First-principles data

Formula, Functional, q at EF = E_VBM + Eg/2 [e]
Ti_Pt in free-standing monolayer 1T-PtSe2, r2SCAN+rVV10, 0.00
F_Se–V_Se complex with both defects in the same Se plane of free-standing monolayer 2H-WSe2, rev-vdW-DF2, 0.00